Task: estimate the SevenNet-l3i5+D3(BJ) (machine-learned potential) result for the (110) surface of Ca2Ti2MnO8 (space group C2/m) (10.4 Å film).
Answer: E_surf 1.14 J m-2

Task: estimate the PET-OMat-S (machine-learned potential) result for a (110)-oriented Nb2Cr2CN surface (space group P4mm) (6.4-Å-thick slab).
Answer: E_surf 1.62 J m-2